DFT results

* Sc2CuSb4 (space group P-4m2), (0 0 1) surface: r²SCAN energy of oxygen adsorption with the regularized-restored SCAN (r²SCAN) functional -0.483 eV
* MnFeGa2 (space group P4/mmm), (1 1 1) surface: r²SCAN energy of oxygen adsorption with the regularized-restored SCAN (r²SCAN) functional -0.30 eV, energy of carbon adsorption with the regularized-restored SCAN (r²SCAN) functional 3.42 eV, r2SCAN-calculated ΔΔE_ads(C − O) 3.72 eV
* LaCu2Sb2 (space group P4/nmm), slab: large: r²SCAN energy of oxygen adsorption with the regularized-restored SCAN (r²SCAN) functional -1.847 eV, OOH adsorption energy (r2SCAN) 1.96 eV, r2SCAN adsorption energy of O relative to that of OOH -3.81 eV
* Hf4ZrN5 (space group I4/m): r²SCAN energy of oxygen adsorption with the regularized-restored SCAN (r²SCAN) functional -1.643 eV
* Mn2ZnN (space group Cmcm), (0 0 1) surface: r²SCAN energy of oxygen adsorption with the regularized-restored SCAN (r²SCAN) functional -1.06 eV, energy of nitrogen adsorption with the regularized-restored SCAN (r²SCAN) functional -0.98 eV, r2SCAN-calculated ΔΔE_ads(N − O) 0.078 eV
* CuS2 (space group Pa-3), (1 0 0) surface: r²SCAN energy of oxygen adsorption with the regularized-restored SCAN (r²SCAN) functional 1.383 eV, OOH adsorption energy (r2SCAN) 4.39 eV, r2SCAN adsorption energy of O relative to that of OOH -3.01 eV
* Sc5Si3 (space group P63/mcm), (0001) surface: r²SCAN energy of oxygen adsorption with the regularized-restored SCAN (r²SCAN) functional -3.375 eV
* eta-carbide-type Ti3Cu3O, (1 1 0) surface, slab: large: r²SCAN energy of oxygen adsorption with the regularized-restored SCAN (r²SCAN) functional -2.883 eV
* Fe7Ge3 (space group C2/m), (1 1 -2) surface, slab: large: r²SCAN energy of oxygen adsorption with the regularized-restored SCAN (r²SCAN) functional -0.64 eV
* Nb3CP (space group Cmcm), (1 3 0) surface, slab: large: r²SCAN energy of oxygen adsorption with the regularized-restored SCAN (r²SCAN) functional -2.008 eV
* L10 CoPt (space group P4/mmm), (1 0 1) surface: r²SCAN energy of oxygen adsorption with the regularized-restored SCAN (r²SCAN) functional 0.108 eV
* Mn3Al2Ge (space group Cmmm), (1 3 1) surface: r²SCAN energy of oxygen adsorption with the regularized-restored SCAN (r²SCAN) functional -1.312 eV
* TaRh (space group P4/mmm), (101) surface: r²SCAN energy of oxygen adsorption with the regularized-restored SCAN (r²SCAN) functional -2.437 eV
* Fe5Ge2 (space group R-3m), (10-17) surface, slab: large: r²SCAN energy of oxygen adsorption with the regularized-restored SCAN (r²SCAN) functional -1.085 eV
* Ni2In-type MnNiGa, (11-20) surface, slab: large: r²SCAN energy of oxygen adsorption with the regularized-restored SCAN (r²SCAN) functional -0.649 eV
* Fe5Al2Si (space group I4/mmm), (1 0 0) surface: r²SCAN energy of oxygen adsorption with the regularized-restored SCAN (r²SCAN) functional -1.20 eV, energy of carbon adsorption with the regularized-restored SCAN (r²SCAN) functional 1.99 eV, r2SCAN-calculated ΔΔE_ads(C − O) 3.191 eV
* RbYSe2 (space group R-3m), (0001) surface, slab: large: r²SCAN energy of oxygen adsorption with the regularized-restored SCAN (r²SCAN) functional 1.364 eV
* Ni2TaAl (space group Fm-3m), (1 1 0) surface: r²SCAN energy of oxygen adsorption with the regularized-restored SCAN (r²SCAN) functional -2.006 eV
* FeCo5Ga4 (space group P4/mmm), (1 1 0) surface: r²SCAN energy of oxygen adsorption with the regularized-restored SCAN (r²SCAN) functional -0.37 eV, energy of nitrogen adsorption with the regularized-restored SCAN (r²SCAN) functional -0.42 eV, r2SCAN-calculated ΔΔE_ads(N − O) -0.047 eV
* Hf3ZrN4 (space group P63/mmc), (10-10) surface: r²SCAN energy of oxygen adsorption with the regularized-restored SCAN (r²SCAN) functional -2.872 eV
* L11 PtCu (space group R-3m), (01-12) surface, slab: large: r²SCAN energy of oxygen adsorption with the regularized-restored SCAN (r²SCAN) functional 1.007 eV, OOH adsorption energy (r2SCAN) 3.53 eV, r2SCAN adsorption energy of O relative to that of OOH -2.53 eV
* ThFe2Co3 (space group Cmmm), (0 0 1) surface, slab: large: r²SCAN energy of oxygen adsorption with the regularized-restored SCAN (r²SCAN) functional -2.205 eV
* V2Rh5Ge (space group Pbam), (201) surface: r²SCAN energy of oxygen adsorption with the regularized-restored SCAN (r²SCAN) functional -1.043 eV
* Mo2Co (space group I4/mcm), (2 1 1) surface: r²SCAN energy of oxygen adsorption with the regularized-restored SCAN (r²SCAN) functional -2.17 eV, energy of carbon adsorption with the regularized-restored SCAN (r²SCAN) functional 0.45 eV, r2SCAN-calculated ΔΔE_ads(C − O) 2.62 eV
* Fe5Ge (space group P-3m1), (11-20) surface, slab: large: r²SCAN energy of oxygen adsorption with the regularized-restored SCAN (r²SCAN) functional -1.244 eV
* HfMn (space group Fd-3m), (1 1 1) surface: r²SCAN energy of oxygen adsorption with the regularized-restored SCAN (r²SCAN) functional -3.64 eV, energy of nitrogen adsorption with the regularized-restored SCAN (r²SCAN) functional -3.01 eV, r2SCAN-calculated ΔΔE_ads(N − O) 0.63 eV
* MgNb2Ru3 (space group P4/mmm), (0 0 1) surface: r²SCAN energy of oxygen adsorption with the regularized-restored SCAN (r²SCAN) functional -1.359 eV
* Mn2Ni (space group Pnma), (2 1 0) surface: r²SCAN energy of oxygen adsorption with the regularized-restored SCAN (r²SCAN) functional -1.447 eV
* Co5Pt2 (space group C2/m), (1 1 2) surface: r²SCAN energy of oxygen adsorption with the regularized-restored SCAN (r²SCAN) functional -0.251 eV
* MgPd4Au4 (space group I4/mmm), (301) surface: r²SCAN energy of oxygen adsorption with the regularized-restored SCAN (r²SCAN) functional 1.244 eV, OOH adsorption energy (r2SCAN) 3.47 eV, r2SCAN adsorption energy of O relative to that of OOH -2.23 eV
* Fe11Co5 (space group P4/mmm), (1 1 0) surface: r²SCAN energy of oxygen adsorption with the regularized-restored SCAN (r²SCAN) functional -1.248 eV
* Mn3FeSi4 (space group R3), (10-11) surface: r²SCAN energy of oxygen adsorption with the regularized-restored SCAN (r²SCAN) functional -0.767 eV